DFT results

compound	space group	case	theory	remark	result
Mg3Hg3Se4Te2	P3m1	at 2 GPa	r2SCAN+rVV10	-	calculated band gap 0.0 eV
FeNb2Ta3	Cmmm, #65	no spin	r2SCAN+rVV10	doubtful: it includes the strain energy of another functional's geometry	energy relative to the ferromagnetic start 156.9 meV per Fe atom
HfMg2GeO6	R3, #146	+2.4% uniaxial strain along [0001]	PBEsol	-	mean electron effective mass 0.44 electron masses
ZnN6	C2	-3% biaxial strain in the (001) plane	r²SCAN	-	volume 13 Å³ per atom